First-principles data

compound & case & theory & remark & result \\
\hline
BuSH adsorbed on 4H-SiC(0001), with one OH on each top Si atom & intact molecule, surface coverage 1.02 nm^-2 & r2SCAN+rVV10 & an idealized termination & net QTAIM charge of the adsorbate 0.02 e; vacuum level shift upon adsorption 0.11 eV \\
HfCl$_{4}$ adsorbate on a clean amorphous HfO$_{2}$ substrate & intact molecule, surface coverage 0.84 nm^-2 & r2SCAN+rVV10 & partly dissociated, with a bond stretched by over 18%; one small patch, and a learned potential made the glass; at best metastable, as a reacted form is lower in r2SCAN+rVV10 & net QTAIM charge of the adsorbate -0.10 e; vacuum level shift upon adsorption 1.06 eV \\
C$_{2}$H$_{6}$ adsorbed on the bare (111) facet of Pt & intact molecule, surface coverage 0.94 nm^-2 & r2SCAN+rVV10 & - & net QTAIM charge of the adsorbate 0.02 e; ΔΦ$_{ads}$ -0.32 eV \\
surface-bound Ni(CH$_{3}$CH(CH$_{2}$)NC(CH$_{3}$)NCH(CH$_{3}$)CH$_{3}$) on the aluminum/nickel-terminated (110) facet of NiAl & - & rev-vdW-DF2 & - & net atoms-in-molecules (AIM) charge of the adsorbate -1.53 e; ΔΦ (after minus before adsorption) at one adsorbate per 1.64 nm² -1.02 eV; top harmonic vibrational frequency of the adsorbed species 3099 1/cm \\